formula	system	functional	remark	result
near-interfacial V_O in an amorphous Al2O3/In3GaZn2O8 bilayer, both layers amorphous	5.1 Å into the amorphous Al2O3 from interface 2, total charge 0, reaction: the O vacancy + H2 → 2 H on its cations	HISS	one path at one site in one model; not checked against measurements	forward reaction barrier 1.01 eV; energy of the transition state relative to the final state 1.85 eV; total-energy change from initial to final state -0.84 eV
oxygen vacancy near the interface of (0001)-oriented GaN with Al2O3	1.1 Å into the amorphous Al2O3 from interface 2, the N face, (000-1), of GaN against Al2O3, total charge 0, reaction: among the atoms of the O vacancy + H2, a step that breaks O-Al, Al-O, Al-Al, Al-H and O-H and forms Al-O, Al-H, Al-H, Al-O, Al-H, Al-O and Al-H	HSE06	one path at one site in one model; a more direct path may be much lower; the start differs between HSE06 and r2SCAN; not checked against measurements	forward reaction barrier 0.59 eV